Simulation summary

When N on As's site at the B core of the 90° Shockley partial in cubic BAs (F-43m, cubic) (Burgers vector 1/6⟨112⟩, line along ⟨110⟩, glide plane (111), core structure: glide set, with the double-period reconstruction, one defect per 13.5 Å of line) is calculated with r2SCAN meta-GGA, the nearest-neighbor distance of N at the dislocation core, charge state 0 is 1.54 angstrom, the Löwdin atomic charge of N at the dislocation core (defect charge state 0) is -0.41 e, the distance of the lowest-energy site from the dislocation core centre, charge state 0 is 2.6 angstrom and the excess Voronoi cell volume in the defect-free core at its preferred segregation site (charge state 0) is -1.4 %.

When N on O's site at the threading mixed (a+c) dislocation in ZnO (P63mc) (Burgers vector 1/3⟨11-23⟩, line along [0001], glide plane (1-100), lowest core structure found, one defect per 10.4 Å of line) is calculated with r2SCAN meta-GGA, the nearest-neighbour distance of N in the bulk, charge state 0 is 1.95 angstrom, the Lowdin charge of N, bulk defect in charge state 0 is -1.40 e, the local magnetic moment of N in the bulk host, charge state 0 (Hirshfeld partitioning) is 0.48 Bohr magnetons and the bulk defect relaxation volume (q = 0) is 0.2 Å3.

We ran DFT (PBEsol) on interstitial N at the 1/2⟨110⟩ 60° dislocation in cubic Pt (Fm-3m, cubic) (Burgers vector 1/2⟨110⟩, line along ⟨110⟩, glide plane (111), one defect per 8.3 Å of line) and found that its N nearest-neighbour distance in bulk is 1.91 angstrom and its Löwdin atomic charge on N (bulk) is -0.60 e.